Simulation summary

At the DFT (r2SCAN) level, CuPd6Sc (Fm-3m, cubic) shows a wavelength at the reflectance minimum of 620 nm and a reflectivity at the dip of 54 %.

According to DFT (r2SCAN), Mg2Ni3In2 (R-3m) has a wavelength at the reflectance minimum of 460 nm and a reflectivity at the dip of 38 %.